DFT results

Formula & Case & Functional & Remark & TS energy shift, covered minus clean surface, gas-referenced [eV] \\
\hline
splitting of adsorbed O$_2$ into 2 adsorbed oxygen atoms on the ruthenium (10$\bar{1}$5) surface carrying 5.9 C$_2$H$_5$ species per square nanometer & surface cell area 1.35 nm² & r²SCAN+rVV10//rev-vdW-DF2 & the same calculation in rev-vdW-DF2 missed its lab check on clean surfaces' barriers; the layer has a lower arrangement that the search missed; the layer rearranges into a higher form than its reference, and a lower one may exist; the search may have missed a lower arrangement of the layer & 0.80 \\
the reaction MoCp(CO)2(NO)* → Mo(CO)2(NO)* + (Cp)* on Mo(110) precovered with 4.6 H per nm² & 1.75 nm² cell & optB88-vdW//rev-vdW-DF2 & the same calculation in rev-vdW-DF2 missed its lab check on clean surfaces' barriers; DFT didn't follow the whole path; the clean surface's value is doubtful & 0.15 \\